First-principles data

r²SCAN + spin-orbit coupling run on C18H30CdN4O6S2 [P-1] finished: valence-band spin splitting Δ_v = 0.00 meV, valence-band spin-splitting constant = 0.00 eV Å, spin-splitting energy ΔE (CB) = 0.00 meV, conduction-band spin-splitting constant α = 0.00 eV Å
r²SCAN + spin-orbit coupling run on C8H14ClN3O4 [P-1] finished: valence-band spin splitting Δ_v = 0.00 meV, valence-band spin-splitting constant = 0.00 eV Å, spin-splitting energy ΔE (CB) = 0.00 meV, conduction-band spin-splitting constant α = 0.00 eV Å
r²SCAN + spin-orbit coupling run on Cs2NiCdH6 [Fm-3m, No. 225] finished: valence-band spin splitting Δ_v = 0.00 meV, valence-band spin-splitting constant = 0.00 eV Å, spin-splitting energy ΔE (CB) = 0.00 meV, conduction-band spin-splitting constant α = 0.00 eV Å
r²SCAN + spin-orbit coupling run on Tl6TeO6 [R-3, No. 148] finished: valence-band spin splitting Δ_v = 0.00 meV, valence-band spin-splitting constant = 0.00 eV Å, spin-splitting energy ΔE (CB) = 0.00 meV, conduction-band spin-splitting constant α = 0.00 eV Å
r²SCAN + spin-orbit coupling run on CsAgYCl5 [C2/c, No. 15] finished: valence-band spin splitting Δ_v = 0.00 meV, valence-band spin-splitting constant = 0.00 eV Å, spin-splitting energy ΔE (CB) = 0.00 meV, conduction-band spin-splitting constant α = 0.00 eV Å
r²SCAN + spin-orbit coupling run on Pb3Te2I2 [C2/m, No. 12] finished: valence-band spin splitting Δ_v = 0.00 meV, valence-band spin-splitting constant = 0.00 eV Å, spin-splitting energy ΔE (CB) = 0.00 meV, conduction-band spin-splitting constant α = 0.00 eV Å
r²SCAN + spin-orbit coupling run on NaLiP2O6 [C2/c, No. 15] finished: valence-band spin splitting Δ_v = 0.00 meV, valence-band spin-splitting constant = 0.00 eV Å, spin-splitting energy ΔE (CB) = 0.00 meV, conduction-band spin-splitting constant α = 0.00 eV Å
r²SCAN + spin-orbit coupling run on K3Mo2O7Br [P63/mmc] finished: valence-band spin splitting Δ_v = 0.00 meV, valence-band spin-splitting constant = 0.00 eV Å, spin-splitting energy ΔE (CB) = 0.00 meV, conduction-band spin-splitting constant α = 0.00 eV Å
r²SCAN + spin-orbit coupling run on AgCd2InS4 [I-42m, No. 121] finished: valence-band spin splitting Δ_v = 1 meV, valence-band spin-splitting constant = 0.05 eV Å, spin-splitting energy ΔE (CB) = 0.00 meV
r²SCAN + spin-orbit coupling run on SrAg2F8 [I-4] finished: valence-band spin splitting Δ_v = 17 meV, valence-band spin-splitting constant = 0.06 eV Å, spin-splitting energy ΔE (CB) = 0.00 meV
r²SCAN + spin-orbit coupling run on Sr3(PO4)2 [P21/c] finished: valence-band spin splitting Δ_v = 0.00 meV, valence-band spin-splitting constant = 0.00 eV Å, spin-splitting energy ΔE (CB) = 0.00 meV, conduction-band spin-splitting constant α = 0.00 eV Å
r²SCAN + spin-orbit coupling run on Cd2SiTe4 [I-42m] finished: valence-band spin splitting Δ_v = 0.00 meV, valence-band spin-splitting constant = 0.09 eV Å, spin-splitting energy ΔE (CB) = 0.00 meV, conduction-band spin-splitting constant α = 0.13 eV Å
r²SCAN + spin-orbit coupling run on KCdPS4 [P2_1/m, No. 11] finished: valence-band spin splitting Δ_v = 0.00 meV, valence-band spin-splitting constant = 0.00 eV Å, spin-splitting energy ΔE (CB) = 0.00 meV, conduction-band spin-splitting constant α = 0.00 eV Å
r²SCAN + spin-orbit coupling run on CH2N4O [P4_12_12, No. 92] finished: valence-band spin splitting Δ_v = 0.00 meV, spin-splitting energy ΔE (CB) = 1 meV
r²SCAN + spin-orbit coupling run on Ca2Nb2O7 [P21] finished: valence-band spin splitting Δ_v = 2 meV, valence-band spin-splitting constant = 0.06 eV Å, spin-splitting energy ΔE (CB) = 1 meV
r²SCAN + spin-orbit coupling run on C11H17Br2N3Zn [P-1] finished: valence-band spin splitting Δ_v = 0.00 meV, valence-band spin-splitting constant = 0.00 eV Å, spin-splitting energy ΔE (CB) = 0.00 meV, conduction-band spin-splitting constant α = 0.00 eV Å
r²SCAN + spin-orbit coupling run on PbZnSiO4 [Pna21] finished: valence-band spin splitting Δ_v = 3 meV, valence-band spin-splitting constant = 0.08 eV Å, spin-splitting energy ΔE (CB) = 5 meV, conduction-band spin-splitting constant α = 0.20 eV Å
r²SCAN + spin-orbit coupling run on Ba2HfTe4 [P2_1/m, No. 11] finished: valence-band spin splitting Δ_v = 0.00 meV, valence-band spin-splitting constant = 0.00 eV Å, spin-splitting energy ΔE (CB) = 0.00 meV, conduction-band spin-splitting constant α = 0.00 eV Å
r²SCAN + spin-orbit coupling run on AuAlTe2 [P4_2/m, No. 84] finished: valence-band spin splitting Δ_v = 0.00 meV, valence-band spin-splitting constant = 0.00 eV Å, spin-splitting energy ΔE (CB) = 0.00 meV, conduction-band spin-splitting constant α = 0.00 eV Å
r²SCAN + spin-orbit coupling run on Ag15Nb2V3S20 [P-42m, No. 111] finished: valence-band spin splitting Δ_v = 0.00 meV, spin-splitting energy ΔE (CB) = 0.00 meV
r²SCAN + spin-orbit coupling run on C8H10Li4O13 [C2221] finished: valence-band spin splitting Δ_v = 0.00 meV, spin-splitting energy ΔE (CB) = 0.00 meV
r²SCAN + spin-orbit coupling run on gallium(I) bromide (GaBr) [C2/m, No. 12] finished: valence-band spin splitting Δ_v = 0.00 meV, valence-band spin-splitting constant = 0.00 eV Å, spin-splitting energy ΔE (CB) = 0.00 meV, conduction-band spin-splitting constant α = 0.00 eV Å
r²SCAN + spin-orbit coupling run on Mg3Si2O5(OH)4 [P6_3cm, No. 185] finished: valence-band spin splitting Δ_v = 0.00 meV, spin-splitting energy ΔE (CB) = 0.00 meV
r²SCAN + spin-orbit coupling run on LaBi3O4I4 [Amm2, No. 38] finished: valence-band spin splitting Δ_v = 15 meV, valence-band spin-splitting constant = 0.46 eV Å, spin-splitting energy ΔE (CB) = 26 meV, conduction-band spin-splitting constant α = 0.72 eV Å